DFT results

Compound, Case, Method, Remark, ε(+1/-1) − E_VBM (monoclinic ZrO₂) [eV]
H interstitial near the m-ZrO₂(001)/a-SiO₂ interface, "0.4 Å into the amorphous SiO2 from interface 1, bonded to 1 O at charge +1, bonded to 2 Zr at charge -1", TASK, one site in one model; its depth differs with its charge; the same calculation in HSE06 missed its lab check, 3.74